Simulation summary

Compound, Case, Theory, Remark, Result
amorphous In-Ga-O with In:Ga = 1:5, "Ga atom (bonded to 5 O at 1.88 to 2.11 Å), quenched, defect-free, sample ID 4", r2SCAN with semicore states, such values missed their lab check; a learned potential made the glass, gallium-71 quadrupolar coupling C_Q -12.3 MHz
amorphous Ga-Zn-O with Ga:Zn = 5:1, "Ga atom (bonded to 4 O at 1.82 to 1.89 Å), quenched, defect-free, sample ID 3", r2SCAN with semicore states, such values missed their lab check; a learned potential made the glass, gallium-71 quadrupolar coupling C_Q -18.4 MHz
amorphous Ga-Zn-O with Ga:Zn = 2:1, "Ga atom (bonded to 4 O at 1.82 to 1.87 Å), quenched, defect-free, sample ID 5", r2SCAN with semicore states, "such values missed their lab check; a learned potential made the glass; the sign means little, as η is near 1", gallium-71 quadrupolar coupling C_Q -11.4 MHz
amorphous Ga-Zn-O with Ga:Zn = 1:1, "Ga atom (bonded to 4 O; 2.63 Å from the defect) at interstitial H (charge -1; as a hydroxyl; nearest metals Zn at 2.3 Å, Zn at 2.4 Å, Ga at 2.6 Å, Zn at 2.9 Å and Ga at 2.9 Å)", r2SCAN, "such values missed their lab check; a learned potential made the glass; metals trap two of the electrons; includes a lasting rearrangement of the glass; the sign means little, as η is near 1", gallium-71 quadrupolar coupling C_Q -12.1 MHz; EFG asymmetry parameter η 0.93
amorphous InGaZnO4 (cooled at 270 K/ps), "Ga atom (bonded to 5 O; 3.55 Å from the defect) at interstitial H (charge +1; as a hydroxyl; nearest metals Ga at 2.4 Å, Zn at 2.5 Å, Ga at 3.2 Å, Ga at 3.3 Å and In at 3.4 Å)", LAK on r2SCAN geometries, such values missed their lab check; a learned potential made the glass, gallium-71 quadrupolar coupling C_Q 11.5 MHz
a-In–Ga–Zn–O with cation ratio In:Ga:Zn = 1:4:1, "Ga atom (bonded to 4 O; to 5 O without the defect; 2.40 Å from the defect) at an O vacancy (charge 0; the missing O was bonded to 3 Ga and 1 Zn; nearest metals Ga at 1.4 Å, Ga at 1.8 Å, Ga at 2.4 Å, Zn at 2.5 Å and Ga at 3.7 Å)", LAK on r2SCAN geometries, such values missed their lab check; a learned potential made the glass, gallium-71 quadrupolar coupling C_Q -16.0 MHz
a-In–Ga–Zn–O with cation ratio In:Ga:Zn = 2:3:1, "Ga atom (bonded to 4 O; 3.28 Å from the defect) at interstitial H (charge +1; as a hydroxyl; nearest metals In at 2.5 Å, In at 2.6 Å, In at 2.8 Å, In at 2.9 Å and Ga at 3.1 Å)", r2SCAN, such values missed their lab check; a learned potential made the glass, gallium-71 quadrupolar coupling C_Q -29.9 MHz; EFG asymmetry parameter η 0.42
amorphous In-Ga oxide (In:Ga = 2:1), "Ga atom (bonded to 5 O; 2.91 Å from the defect) at interstitial H (charge +1; as a hydroxyl; nearest metals In at 2.5 Å, In at 2.7 Å, Ga at 2.7 Å, In at 2.7 Å and In at 2.9 Å)", HSE06 on r2SCAN geometries, such values missed their lab check; a learned potential made the glass, gallium-71 quadrupolar coupling C_Q 15.5 MHz
a-In–Ga–Zn–O with cation ratio In:Ga:Zn = 1:3:2, "Ga atom (neighbours O at 1.81, 1.83, 1.91 and 1.95 Å; nearest metal Zn at 2.96 Å; 3.86 Å from the defect) at interstitial H (charge +1; as a hydroxyl; nearest metals Ga at 2.3 Å, Ga at 2.4 Å, Zn at 2.5 Å, Zn at 2.9 Å and Ga at 3.1 Å)", r2SCAN, "such values missed their lab check; a learned potential made the glass; includes a lasting rearrangement of the glass; the sign means little, as η is near 1", gallium-71 quadrupolar coupling C_Q -21.2 MHz; EFG asymmetry parameter η 0.95
a-In–Ga–Zn–O with cation ratio In:Ga:Zn = 1:3:6, "Ga atom (bonded to 4 O; 3.16 Å from the defect) at interstitial H (charge -1; as H on metal; nearest metals In at 1.8 Å, Zn at 1.9 Å, Zn at 2.5 Å, Zn at 3.0 Å and Zn at 3.0 Å)", r2SCAN, such values missed their lab check; a learned potential made the glass; usually not the lowest form at this charge, gallium-71 quadrupolar coupling C_Q -15.1 MHz; EFG asymmetry parameter η 0.70
amorphous Ga-Zn-O with Ga:Zn = 1:2, "Ga atom (bonded to 4 O at 1.86 to 1.92 Å), quenched, defect-free, sample ID 4", LAK on r2SCAN geometries, such values missed their lab check; a learned potential made the glass, gallium-71 quadrupolar coupling C_Q 23.0 MHz
amorphous Ga2O3, "Ga atom (bonded to 3 O; to 4 O without the defect; 2.56 Å from the defect) at an O vacancy (charge +2; the missing O was bonded to 3 Ga; nearest metals Ga at 2.4 Å, Ga at 2.5 Å, Ga at 2.7 Å, Ga at 3.1 Å and Ga at 3.7 Å)", HSE06 on r2SCAN geometries, such values missed their lab check; a learned potential made the glass; includes a lasting rearrangement of the glass, gallium-71 quadrupolar coupling C_Q 60.7 MHz
a-In–Ga–Zn–O with cation ratio In:Ga:Zn = 1:1:2, "Ga atom (bonded to 4 O; 3.84 Å from the defect) at interstitial H (charge -1; as a hydroxyl; nearest metals Zn at 2.4 Å, Zn at 2.5 Å, Zn at 2.5 Å, Ga at 2.5 Å and Zn at 2.9 Å)", LAK on r2SCAN geometries, "such values missed their lab check; a learned potential made the glass; it may ionize in a larger cell; metals trap two of the electrons, and in HSE06 such forms are almost never as stable as charge +1", gallium-71 quadrupolar coupling C_Q -7.7 MHz
a-In–Ga–Zn–O with cation ratio In:Ga:Zn = 3:2:1, "Ga atom (bonded to 4 O; 3.97 Å from the defect) at interstitial H (charge -1; as a hydroxyl; nearest metals Ga at 2.4 Å, In at 2.8 Å, In at 3.0 Å, In at 3.2 Å and Ga at 3.2 Å)", HSE06 on r2SCAN geometries, "such values missed their lab check; a learned potential made the glass; it may ionize in a larger cell; metals trap two of the electrons, and in HSE06 such forms are almost never as stable as charge +1; includes a lasting rearrangement of the glass", gallium-71 quadrupolar coupling C_Q 16.5 MHz
amorphous In-Ga-Zn oxide (In:Ga:Zn = 1:2:1), "Ga atom (bonded to 5 O; 3.37 Å from the defect) at an O vacancy with one H 3.9 Å away (charge -1; as H on metal; the missing O was bonded to 2 Ga and 1 Zn; the metals nearest to the vacant site are Ga at 1.3 Å, Ga at 2.1 Å, In at 2.1 Å, Ga at 3.3 Å and Ga at 3.4 Å)", r2SCAN, "such values missed their lab check; a learned potential made the glass; metals trap two of the electrons, and in HSE06 such forms are almost never as stable as charge +1; the sign means little, as η is near 1", gallium-71 quadrupolar coupling C_Q -18.2 MHz; EFG asymmetry parameter η 0.95
a-In–Ga–Zn–O with cation ratio In:Ga:Zn = 2:1:3, "Ga atom (bonded to 4 O; 3.80 Å from the defect) at an O vacancy (charge +2; the missing O was bonded to 2 In and 1 Zn; nearest metals Zn at 2.4 Å, Zn at 2.6 Å, In at 2.7 Å, In at 3.0 Å and In at 3.1 Å)", HSE06 on r2SCAN geometries, such values missed their lab check; a learned potential made the glass, gallium-71 quadrupolar coupling C_Q 15.9 MHz
amorphous Ga-Zn oxide (Ga:Zn = 1:5), "Ga atom (bonded to 4 O; 3.95 Å from the defect) at interstitial H (charge +1; as a hydroxyl; nearest metals Zn at 2.6 Å, Zn at 2.6 Å, Zn at 2.7 Å, Zn at 3.1 Å and Ga at 3.4 Å)", LAK on r2SCAN geometries, "such values missed their lab check; a learned potential made the glass; includes a lasting rearrangement of the glass; the sign means little, as η is near 1", gallium-71 quadrupolar coupling C_Q -14.6 MHz
amorphous In-Ga-Zn oxide (In:Ga:Zn = 3:1:1), "Ga atom (bonded to 3 O; to 4 O without the defect; 3.12 Å from the defect) at interstitial H (charge -1; as a hydroxyl; nearest metals In at 2.7 Å, In at 2.7 Å, In at 2.7 Å, In at 2.8 Å and Ga at 3.1 Å)", r2SCAN, "such values missed their lab check; a learned potential made the glass; metals trap two of the electrons, and in HSE06 such forms are almost never as stable as charge +1; includes a lasting rearrangement of the glass", gallium-71 quadrupolar coupling C_Q 21.0 MHz; EFG asymmetry parameter η 0.87